First-principles data

| Compound | Symmetry | Theory | Result |
|---|---|---|---|
| Ba3Au2Al9 | Immm | r2SCAN meta-GGA | nearest neighbours (Au–Al) 2.60 Å; nearest neighbours (Al–Al) 2.65 Å; nearest neighbours (Ba–Al) 3.42 Å; nearest neighbours (Ba–Ba) 3.82 Å |
| NaFe2I2Br6 | P-1 | r2SCAN+U+rVV10 | nearest neighbours (Fe–Br) 2.33 Å; nearest neighbours (Fe–I) 2.62 Å; nearest neighbours (Na–Br) 2.90 Å |
| Sr2BiScO6 | Fm-3m | r2SCAN meta-GGA | nearest neighbours (Bi–O) 2.06 Å; nearest neighbours (Sc–O) 2.06 Å; nearest neighbours (Sr–O) 2.91 Å |
| Na4Np3PuTe8 | R-3m | r2SCAN+rVV10 | nearest neighbours (Pu–Te) 3.15 Å; nearest neighbours (Np–Te) 3.16 Å; nearest neighbours (Na–Te) 3.23 Å |
| NiPdTe2 | P-1 | r2SCAN meta-GGA | nearest neighbours (Ni–Ni) 2.31 Å; nearest neighbours (Ni–Te) 2.44 Å; nearest neighbours (Ni–Pd) 2.66 Å; nearest neighbours (Pd–Te) 2.68 Å |
| C19H12BrN3O2 | P-1 | r2SCAN+rVV10 | nearest neighbours (C–H) 1.08 Å; nearest neighbours (O–N) 1.23 Å; nearest neighbours (C–N) 1.32 Å; nearest neighbours (C–C) 1.38 Å; nearest neighbours (C–Br) 1.90 Å |
| Ti2VAu | P4/mmm | r2SCAN meta-GGA | nearest neighbours (Ti–V) 2.70 Å; nearest neighbours (Ti–Au) 2.82 Å |
| V2Ru3Ge | Cmmm | r2SCAN meta-GGA | nearest neighbours (Ru–Ge) 2.54 Å; nearest neighbours (V–Ru) 2.58 Å |
| Rh3CuIn2 | P4/mmm | r2SCAN meta-GGA | nearest neighbours (Rh–Cu) 2.62 Å; nearest neighbours (Rh–In) 2.72 Å |
| Na3LiAg4F8 | C2/m | r2SCAN meta-GGA | nearest neighbours (Li–F) 2.08 Å; nearest neighbours (Na–F) 2.23 Å; nearest neighbours (Ag–F) 2.45 Å |
| Rb2NaUCl6 | P21/c | r2SCAN+U | nearest neighbours (U–Cl) 2.76 Å; nearest neighbours (Na–Cl) 2.77 Å; nearest neighbours (Rb–Cl) 3.31 Å |
| Fr2LiF3 | C2/m | r2SCAN meta-GGA | nearest neighbours (Li–F) 1.87 Å; nearest neighbours (Fr–F) 2.98 Å |